DFT results

r²SCAN predicts that triclinic Na2S3SeSiSr in P1 (on the lattice of SrAg2SiS3Se) has a lowest zone-center optical phonon frequency (negative if imaginary) of 22.44 cm⁻¹.
PBEsol gives monoclinic ordered Rb0.5K0.5AgTe in C2/m a mean atomic volume of 32 Å³/atom.
HSE06 gives trigonal ordered Cd0.5Zn0.5Se0.5Te0.5 in P3m1 (-4.5% biaxial strain in the (0001) plane, other dimensions held) a lowest zone-center optical phonon frequency (negative if imaginary) of 17.57 cm⁻¹.
PBEsol gives tetragonal Mg2SiTe4 in I-42m a Voigt–Reuss–Hill shear modulus of 8.49 GPa, an E_VRH of 22.67 GPa, an elastic stiffness coefficient c11 of 37.12 GPa, an elastic stiffness coefficient c12 of 13.30 GPa and an elastic stiffness coefficient c13 of 20.61 GPa.